Calculated properties

## HfZr₂PdNi₃Sb₄ (Pm, #6)
DFT-r2SCAN results
enthalpy of formation: -0.61 eV/atom